compound  case  method  remark  polycrystalline bulk modulus in the Hill approximation [GPa]  GH [GPa]
monoclinic (P21/c) ZrO2 with Sc on 3.12% of the cation sites and Cl on 1.56% of the anion sites  stress-free, one quasi-random Zr31ScO63Cl cell  r2SCAN+rVV10  not checked against measurements  169  95